r2SCAN+rVV10//rev-vdW-DF2 predicts that chd* → cyclo[CH₂CHCHCHCHCH]* + H* on the (110) facet of Mo precovered with 5.3 Br per square nanometre (1.12 nm² cell, chd: 1,3-cyclohexadiene) (remark: the same calculation in rev-vdW-DF2 missed its lab check on clean surfaces' barriers; the layer rearranges into a higher form than its reference, and a lower one may exist; any barrier to entering the layer is left out) has a saddle-point energy with respect to the gaseous reactant of -1.42 eV.